AlZr2 [I4/mcm], neutral point defect C(i), -0.8% biaxial strain in the (001) plane, 24-atom supercell / DFT-PBEsol / density of states within about 0.4 eV of the Fermi level 0.962 states/eV per atom
Ni3Co3Mn2 [P-4m2] / PW91 / density of states within about 0.4 eV of the Fermi level 1.372 states/eV per atom / spin polarisation near the Fermi level 13.89 % / largest spin moment on one atom 2.773 μB
SnTi2N3Br [P4/mmm], neutral point defect V(N) (6-fold site), 28-atom host supercell / DFT-PBEsol / density of states within about 0.4 eV of the Fermi level 0.464 states/eV per atom
ZrHfC2 [R-3m], neutral point defect V(C) (next to 6 Zr), 32-atom host supercell / DFT-PBEsol / density of states within about 0.4 eV of the Fermi level 0.204 states/eV per atom